Simulation summary

Task: estimate the DFT-HSE06 result for rhombohedral Ta4 V1 (R$\bar{3}$m, no. 166).
Answer: density of states N(E) averaged over approximately E$_F$ ± 0.2 eV 1.141 states/eV per atom